PBEsol gives CaNiGa4 (Pmma) an electronic density of states near the Fermi level (within about 0.4 eV) of 0.318 states/eV per atom. vdW-DF-cx predicts that the (100) surface plane of Ag$_3$Zn$_4$Al$_4$ (P-1, No. 2) (thickness t = 4.7 Å) has an electronic density of states near the Fermi level (within about 0.2 eV) of 0.367 states/eV per atom. r2SCAN+SOC predicts that Sn replacing Ir (SnIr) in Hf$_2$ZrIrN (Cmcm, No. 63) (substitution level 1/6) has an electronic density of states near the Fermi level (within about 0.4 eV) of 0.502 states/eV per atom. r²SCAN predicts that the (11-20) surface of SrHgSn (P63mc) (4.9 Å film) has a surface energy per unit area of 0.73 J/m2. PET-OMAD-S (machine-learned potential) gives MgCu$_2$In (P6$_3$/mmc, No. 194) an elastic stiffness coefficient c$_{44}$ of 31.75 GPa, a Voigt-Reuss-Hill Poisson ratio ν$_{VRH}$ of 0.304, a polycrystalline longitudinal elastic wave velocity v$_l$ of 4.383 km s⁻¹, a polycrystalline transverse sound velocity of 2.324 km s⁻¹ and a θ$_D$ from the mean sound velocity of 305.2 K. BEEF-vdW gives TiNbCoSi$_2$ (C2/m, No. 12) an electronic density of states near the Fermi level (within about 0.4 eV) of 0.654 states/eV per atom. PBEsol gives Co$_4$NiIn$_5$ (P4/mmm, No. 123) a min. optical phonon freq. at Γ (imag. as negative) of 60.68 cm-1. PBEsol predicts that Sr2AuN (R-3m) has a Hill shear modulus of 25.21 GPa, a Hill Young's modulus E$_H$ of 64.47 GPa, an elastic stiffness coefficient c$_{11}$ of 79.35 GPa, an elastic stiffness coefficient c$_{12}$ of 28.84 GPa and an elastic stiffness coefficient c$_{13}$ of 32.95 GPa. SG4 gives Zr$_5$Mo (P-1, No. 2) an electronic density of states near the Fermi level (within about 0.4 eV) of 1.346 states/eV per atom. HSE06 gives the (11-20) surface plane of In$_3$AlAs$_4$ (P3m1, No. 156) (thickness t = 10.5 Å) an electron affinity χ of 3.82 eV. OFR2 gives a thin (100)-oriented layer of AgZnVO$_4$ (with a thickness of about 8 Å) a computed lowest direct band-gap energy E$_{dir}$ of 2.283 eV. HSE06+D3(BJ) predicts that Sb replacing Se (SbSe) in IrPS$_3$Se (P-1, No. 2) (substitution level 1/6) has a substitution energy E$_{sub}$ of 1.57 eV.